Simulation summary

Crystal & Symmetry & Case & Functional & Remark & Result \\
\hline
monoclinic InPt$_{2}$Sr$_{2}$ & C2/c & r²SCAN geometry, b < c < a setting & DFT (r2SCAN) & - & product ρλ of resistivity and mean free path (constant mean free path, from the conductivity's mean over directions) 38.5 ×10⁻¹⁶ Ω m² \\
tetragonal niobium tetratelluride & P4/mcc & r²SCAN geometry & DFT (r2SCAN) & without dispersion, so weakly bound layers or chains may lie too far apart & product ρλ of resistivity and mean free path (constant mean free path, along a) 74.8 ×10⁻¹⁶ Ω m²; product ρλ of resistivity and mean free path (constant mean free path, along c) 22.9 ×10⁻¹⁶ Ω m²; product ρλ of resistivity and mean free path (constant mean free path, from the conductivity's mean over directions) 42.6 ×10⁻¹⁶ Ω m² \\
orthorhombic Al$_{2}$BaSi$_{2}$ & Pnma & after r2SCAN structural relaxation, unit cell with b < a < c & r2SCAN+SOC & its Fermi surface is small, so slight doping could change this greatly & product ρλ of resistivity and mean free path (constant mean free path, along a) 215 ×10⁻¹⁶ Ω m²; product ρλ of resistivity and mean free path (constant mean free path, along b) 111 ×10⁻¹⁶ Ω m²; product ρλ of resistivity and mean free path (constant mean free path, along c) 423 ×10⁻¹⁶ Ω m²; product ρλ of resistivity and mean free path (constant mean free path, from the conductivity's mean over directions) 188 ×10⁻¹⁶ Ω m² \\
cubic Cu$_{3}$AsS$_{4}$ & P$\bar{4}$3m & r²SCAN geometry & DFT (PBEsol) & - & product ρλ of resistivity and mean free path (constant mean free path) 34.5 ×10⁻¹⁶ Ω m² \\
hexagonal PdLi$_{2}$ & P6/mmm & r²SCAN geometry & DFT (PBEsol) & the lattice has imaginary phonons at 295 K in one or more functionals & product ρλ of resistivity and mean free path (constant mean free path, along a) 20.6 ×10⁻¹⁶ Ω m²; product ρλ of resistivity and mean free path (constant mean free path, along c) 7.29 ×10⁻¹⁶ Ω m²; product ρλ of resistivity and mean free path (constant mean free path, from the conductivity's mean over directions) 12.8 ×10⁻¹⁶ Ω m² \\
hexagonal GaCuZr & P6$_{3}$/mmc & r²SCAN geometry & LAK & the lattice has imaginary phonons at 295 K in one or more functionals & product ρλ of resistivity and mean free path (constant mean free path, along a) 11.9 ×10⁻¹⁶ Ω m²; product ρλ of resistivity and mean free path (constant mean free path, along c) 8.96 ×10⁻¹⁶ Ω m²; product ρλ of resistivity and mean free path (constant mean free path, from the conductivity's mean over directions) 10.7 ×10⁻¹⁶ Ω m² \\
hexagonal RuHfP & - & r²SCAN geometry & LAK & - & product ρλ of resistivity and mean free path (constant mean free path, along a) 32.6 ×10⁻¹⁶ Ω m²; product ρλ of resistivity and mean free path (constant mean free path, along c) 8.07 ×10⁻¹⁶ Ω m²; product ρλ of resistivity and mean free path (constant mean free path, from the conductivity's mean over directions) 16.2 ×10⁻¹⁶ Ω m² \\
YVB4 & Pbam & r2SCAN structure, axes c < a < b & hybrid DFT (HSE06) & - & product ρλ of resistivity and mean free path (constant mean free path, along a) 75.8 ×10⁻¹⁶ Ω m²; product ρλ of resistivity and mean free path (constant mean free path, along b) 57.9 ×10⁻¹⁶ Ω m²; product ρλ of resistivity and mean free path (constant mean free path, along c) 32.5 ×10⁻¹⁶ Ω m²; product ρλ of resistivity and mean free path (constant mean free path, from the conductivity's mean over directions) 49.0 ×10⁻¹⁶ Ω m² \\
orthorhombic CuMg$_{2}$ & Fddd & r²SCAN geometry, a < b < c setting & DFT (PBEsol) & - & product ρλ of resistivity and mean free path (constant mean free path, along a) 11.5 ×10⁻¹⁶ Ω m²; product ρλ of resistivity and mean free path (constant mean free path, along b) 12.9 ×10⁻¹⁶ Ω m²; product ρλ of resistivity and mean free path (constant mean free path, along c) 15.9 ×10⁻¹⁶ Ω m²; product ρλ of resistivity and mean free path (constant mean free path, from the conductivity's mean over directions) 13.2 ×10⁻¹⁶ Ω m² \\
Bi9I2 & P21/m & r2SCAN structure, axes b < a < c & hybrid DFT (HSE06) & without dispersion, so weakly bound layers or chains may lie too far apart & product ρλ of resistivity and mean free path (constant mean free path, from the conductivity's mean over directions) 63.7 ×10⁻¹⁶ Ω m² \\
hexagonal CuHf$_{5}$Sb$_{3}$ & P6$_{3}$/mcm & r²SCAN geometry & DFT (PBEsol) & - & product ρλ of resistivity and mean free path (constant mean free path, along a) 37.9 ×10⁻¹⁶ Ω m²; product ρλ of resistivity and mean free path (constant mean free path, along c) 12.3 ×10⁻¹⁶ Ω m²; product ρλ of resistivity and mean free path (constant mean free path, from the conductivity's mean over directions) 22.4 ×10⁻¹⁶ Ω m² \\
hexagonal Cs$_{7}$O & P$\bar{6}$m2 & r²SCAN geometry & r2SCAN+SOC & - & product ρλ of resistivity and mean free path (constant mean free path, along a) 68.5 ×10⁻¹⁶ Ω m²; product ρλ of resistivity and mean free path (constant mean free path, along c) 68.6 ×10⁻¹⁶ Ω m²; product ρλ of resistivity and mean free path (constant mean free path, from the conductivity's mean over directions) 68.5 ×10⁻¹⁶ Ω m² \\